Computed values

Within r²SCAN, an In atom (with a share of the trapped electrons; neighbours O at 2.12, 2.15 and 2.26 Å; nearest metal Zn at 2.80 Å; 1.91 Å from the defect) at an O vacancy (charge 0; the missing O was bonded to 2 In and 2 Zn; nearest metals Zn at 1.8 Å, In at 1.9 Å, Zn at 2.1 Å, In at 2.4 Å and Ga at 3.4 Å) in In-Ga-Zn oxide (amorphous, 4:2:3 metal atomic ratio) (remark: not checked against measurements; a learned potential made the glass; with the core hole its sign may differ) is found to have an initial-state In 1s core-level binding energy shift relative to the In average in the defect-free film of 0.35 eV and an initial-state contribution to the In 1s binding energy shift, referenced to the same atom with no defect present of 0.27 eV. Within r²SCAN, an In atom (bonded to 5 O; to 4 O without the defect; 2.99 Å from the defect) at interstitial H (charge -1; as a hydroxyl; nearest metals In at 2.6 Å, In at 2.7 Å, In at 2.7 Å, In at 3.0 Å and In at 3.1 Å) in amorphous oxide of In and Zn in the atomic ratio 5:1 (remark: not checked against measurements; a learned potential made the glass; it may ionize in a larger cell; metals trap two of the electrons, and in HSE06 such forms are almost never as stable as charge +1; includes a lasting rearrangement of the glass; without the cell's charged background, about 0.2 eV higher per unit of positive charge; with the core hole its sign may differ) is found to have an initial-state In 1s core-level binding energy shift relative to the In average in the defect-free film of -0.02 eV and an initial-state contribution to the In 1s binding energy shift, referenced to the same atom with no defect present of -0.37 eV. An In atom (bonded to 5 O; 3.47 Å from the defect) at interstitial H (charge -1; as H on metal; nearest metals Zn at 1.6 Å, In at 2.0 Å, In at 3.3 Å, In at 3.3 Å and Zn at 3.4 Å) in In-Ga-Zn oxide (amorphous, 5:1:6 metal atomic ratio) was studied in r²SCAN (remark: not checked against measurements; a learned potential made the glass; usually not the lowest form at this charge; without the cell's charged background, about 0.2 eV higher per unit of positive charge; with the core hole its sign may differ), where its initial-state In 1s core-level binding energy shift relative to the In average in the defect-free film equals -0.05 eV and its initial-state contribution to the In 1s binding energy shift, referenced to the same atom with no defect present equals 0.11 eV. An In atom (neighbours O at 2.08, 2.09, 2.14 and 2.19 Å; H at 1.83 Å; nearest metal In at 3.29 Å; 1.83 Å from the defect) at two interstitial H from a split H2 (charge 0; as one H on metal and a hydroxyl; the metals nearest to either H are In at 1.8 Å, Ga at 2.6 Å, In at 2.7 Å, In at 2.7 Å and In at 2.8 Å) in amorphous oxide of In and Ga in the atomic ratio 2:1 was studied in r²SCAN (remark: not checked against measurements; a learned potential made the glass; with the core hole its sign may differ), where its initial-state In 1s core-level binding energy shift relative to the In average in the defect-free film equals 0.05 eV and its initial-state contribution to the In 1s binding energy shift, referenced to the same atom with no defect present equals 0.01 eV.